First-principles data

Formula; Symmetry; Functional; Total (electronic + ionic) dielectric constant
monoclinic bismuth disulfide (BiS2); P21; r2SCAN and r2SCAN+rVV10; 49.9